Crystal & Symmetry & Case & Functional & Heat of solution of rhenium on the platinum sublattice [eV] & Solution energy of Re on the Pt site at saturation [eV] & Relaxation volume of Re on the Pt site [Å³] & Binding energy between a vacancy and substitutional rhenium on the platinum site [eV] \\
\hline
PtB & R$\bar{3}$m & Re as a dilute alloying solute & r²SCAN & 0.74 & 2.12 & -1.1 & 0.07 \\